First-principles data

| crystal | symmetry | functional | θD from elastic constants [K] |
|---|---|---|---|
| GaRhF6 | R-3, no. 148 | DFT-HSE06 | 416.5 |
| Sc2ZnSiO6 | R3, no. 146 | DFT-PBEsol | 603.0 |
| Y2PdCuAl4 | Amm2, no. 38 | DFT-PBEsol | 425.6 |
| NaCuS | P63/mmc | HSE03 | 335.8 |
| NaCd2InSe4 | I-42m, no. 121 | DFT-PBEsol | 162.4 |
| KRbAgRhF6 | F-43m | WC | 214.9 |
| MgLuNO | P4/mmm, no. 123 | DFT-r2SCAN | 589.6 |
| MgSr2Zn | P4/mmm, no. 123 | DFT-PBEsol | 222.7 |